First-principles data

We ran B3LYP-D4/C-PCM on the first intermediate in the aqueous cleavage of the Si-N bond of Si(OSiH3)(NH2)2-NHSiH3 (a cluster model of silicon oxynitride) by water (helped by NH3) (3 further explicit waters, etchant at 1 mol/L, associative path; at this point: adduct) and found that its Si-N distance (bond to the leaving group) is 1.739 Å.
When the second TS of Si-N bond scission by H$_{3}$PO$_{4}$ in aqueous solution (Si(OH)$_{3}$-NHSiH$_{3}$ cluster model of silicon nitride) (6 further explicit waters, etchant at 1 mol/L, associative path; at this point: Si-N breaks) is calculated with B3LYP-D4/C-PCM, the Si-N distance (bond to the leaving group) is 2.552 Å and the magnitude of the imaginary frequency is 132 cm-1.